First-principles data

[DD-r2SCANH] ZnIn2Te4 (space group I-4), on the lattice of CdIn2Te4: calculated lowest direct bandgap = 1.872 eV; vs expt.: unstrained ZnIn2Te4 (I-4): smallest direct gap 1.87 eV (reflectivity)
[HISS] Na2BaSrBi2 (space group P-4m2): calculated lowest direct bandgap = 1.607 eV, hole effective mass (harmonic mean over directions) = 1.017 m0, Hill-averaged shear modulus G_H = 11.09 GPa, E_VRH = 28.60 GPa, C11 = 37.62 GPa, C12 = 17.17 GPa
[PBE0] AlO4ScZn (space group R3m), -2.4% uniaxial strain along [0001]: calculated lowest direct bandgap = 5.911 eV
[DD-RSH-CAM] CdO2Sr (space group Pnma): calculated lowest direct bandgap = 3.126 eV